vdW-DF2 gives ZrCp(NMe2)3 adsorbed on bare Pt(111) (coverage 0.94 per nm², intact) a shortest bond from adsorbate N to surface Pt of 2.21 Å.